Simulation summary

At the r2SCAN meta-GGA level, CoDySi3 [P-6m2] shows a formation energy from the elements of -0.64 eV/atom.

At the r2SCAN meta-GGA level, an Al2Pt2Ir3Zr(001) slab [P4/mmm] shows an E_surf of 2.38 J/m^2.

According to r²SCAN, GaAs with Zn impurities at 10^19.8 cm⁻³, grown at 695 °C under conditions corresponding to 0.9 on a scale from anion-poor (0) to anion-rich (1) (remark: in holes, at the solubility limit) has a log10 of the doping limit per cubic centimeter of 20.25.

At the r²SCAN+rVV10 level, NaScTiO4 [Pnma] shows a mean atomic volume of 11.0 Å³ per atom.

According to r2SCAN meta-GGA, Al3Mo [Immm] has a formation energy from the elements of -0.31 eV/atom.

At the RPBE level, Au(111) at −2% strain shows a center of the d band of -3.47 eV, a minimum exchange energy with the second layer of 0.00 eV and an offset of OH above the linear scaling relation of 0.08 eV.

According to r2SCAN meta-GGA, TaAs [I41md] has a calculated E_gap of 0.00 eV.

According to r2SCAN meta-GGA, NaAu2 [Fd-3m] has a density of 11.46 g/cm^3, a formation energy with respect to competing phases of -60 meV per atom, a cohesive energy per atom of 3.03 eV/atom and a DOS at the Fermi level of 0.25 per eV per atom.

At the r²SCAN+rVV10 level, a Cu4KCsSi2(0001) slab [P63/mmc] shows an E_surf of 0.43 J/m^2.

At the GGA-PBEsol level, RuRe4TiN2 [P-6m2] shows a density of 16.11 g/cm^3 and a DOS at the Fermi level of 0.50 per eV per atom.

According to HSE06 with PBEsol spin-orbit and vibrational shifts, Cu2O with Na impurities at 10^17.1 cm⁻³, grown at 1000 °C under conditions corresponding to 0.62 on a scale from anion-poor (0) to anion-rich (1) has a thermal ionisation energy of the acceptor of 0.145 eV.

At the r2SCAN meta-GGA level, PtSrBa2 [P3m1] shows a calculated E_gap of 0.00 eV.

At the r2SCAN meta-GGA level, KAgO [I4/mmm] shows a r2SCAN high-frequency relative permittivity of 3.66.

At the r2SCAN meta-GGA level, ZnMg4O5 [I4/m] shows a calculated E_gap of 4.11 eV.

At the LDA level, B-containing Si(001) at −4% strain in equilibrium with a reservoir of Te at Δμ = −0.35 eV shows a specific surface energy of 0.765 J/m^2, an average surface stress σs of -1.18 N/m, a distance in μ from phase coexistence of 0.55 eV and a segregation energy ΔE_seg of -0.886 eV.

At the r2SCAN meta-GGA level, Cd5Ti4N3 [P-3m1] shows a mean atomic volume of 14.8 Å³ per atom.

At the r2SCAN meta-GGA level, HfLi2N2 [P-3m1] shows a calculated E_gap of 2.27 eV.

At the r²SCAN+rVV10 level, NbO2F [Amm2] shows a formation energy from the elements of -2.97 eV/atom.

At the r²SCAN+rVV10 level, Mo2Ta3C4 [R-3m] shows a formation energy from the elements of -0.51 eV/atom.

According to HSE (25% exact exchange in Si, 33% in Ge) defect energies with mass action, a crystal of germanium grown at 900 °C with gallium impurities at a density of 10^20.33 cm⁻³ (remark: in holes, at the solubility limit) has a log10 of the doping limit per cubic centimeter of 20.72.

At the GGA-PBEsol level, ⅓ CF3 + ⅓ F + ⅓ N on Si(111) at +3% strain (remark: counted from the hydrogen-terminated face) shows a change in surface stress of 4.72 N/m.

At the GGA-PBEsol level, a layer of wurtzite-phase GaN 40 micrometres thick containing 2 × 10¹⁵ dopants per cubic centimetre shows an excess energy over the binary phases of 0.0 meV per atom.

According to r2SCAN meta-GGA, Rh3PrB2 [P6/mmm] has a density of 9.62 g/cm^3, a formation energy with respect to competing phases of 19 meV per atom and a DOS at the Fermi level of 0.43 per eV per atom.

At the r2SCAN meta-GGA level, GdCo2Ge2 [I4/mmm] shows a highest magnetic moment on any atom of 7.13 μB, a μ_0M_s of 0.00 T, an absolute value of the spin polarization at EF of 0.0 % and an energy by which FM order is favored over the best competing order of -26 meV per magnetic atom.

According to r2SCAN meta-GGA, the (001) surface of LiRu2Ge2 [Amm2] has an E_surf of 0.60 J/m^2.

At the ΔSCF r²SCAN level, the NV⁻ center in 3C-SiC with Sn at the cap site under (−2, −2, +2)% strain shows a 0–0 transition energy of 1.205 eV.

At the r2SCAN meta-GGA level, PaYSr2O6 [P21/c] shows a density of 6.31 g/cm^3, a formation energy with respect to competing phases of -44 meV per atom and a cohesive energy per atom of 6.76 eV/atom.

At the r²SCAN+rVV10 level, the (110) surface of BaPtGe [P213] shows an E_vac − EF of 2.32 eV.

At the HSE06 hybrid DFT level, WZ GaAs shows a calculated E_gap of 1.35 eV. Experiment gives GaAs (sphalerite, F-43m) a band gap of 1.42 eV (298 K).

At the r²SCAN+rVV10 level, LuOCl [P4/nmm] shows a net magnetic moment μ of 0.00 μB/atom.

According to r²SCAN+rVV10, ZrAu2K2Te4 [C2] has a net magnetic moment μ of 0.00 μB/atom.

At the r²SCAN+D4 level, Y2Ge3Cl12 [P-3] shows a density of 2.89 g/cm^3 and a formation energy with respect to competing phases of 83 meV per atom.